DFT results

Calculations on the Si–Ge bond-breaking reaction of the SiGe model cluster Si(GeH3)(OH)2-GeH3 with HF and HCl in water (extra explicit H2O: 3, etchant: 1 mol/L, preassociated, mechanism: associative) with ωB97M-V/SMD//B3LYP-D4 (remark: this method missed its lab check; ωB97M-V's barriers for Ge and SiGe are far above those from measured etch rates) yield a thermal enthalpy part of the Gibbs energy barrier at 25 °C of -2.5 kJ/mol.
Calculations on atomic B on B-precovered Ru(0001) (23.6 B/nm²) (periodic surface cell of 1.02 square nanometres) with optB88-vdW//rev-vdW-DF2 (remark: the same calculation in rev-vdW-DF2 missed its lab check on clean surfaces; the surface itself rearranges; the layer has a lower arrangement that the search missed; the search may have missed a lower arrangement of the layer) yield a formation energy (against BH3(g) and H2(g)) of -0.68 eV and a change in adsorption energy from the clean surface (positive if weaker) of 0.37 eV.
With HSE06 hybrid DFT, we obtain for the Na–Mg complex (Na_i–Mg_Si) in quartz (O2Si) (P3221) (charge 0, spin 1/2, about C1 symmetry, nucleus: O with 2 Si at 1.62 Å, 2.6 Å from the atom with the most spin) a net p spin on the atom (in its PAW sphere) of 0.028 electrons.
With r2SCAN meta-GGA, we obtain for a freestanding 1.03 nm thick membrane with (0001) surface orientation, made of Al3Pd2 (P-3m1) (10 atomic planes, both surfaces ending in Al 1.02 Å above the adjacent Pd plane as cut) (remark: this method missed its lab check on elements' work functions) a work function of 4.21 eV.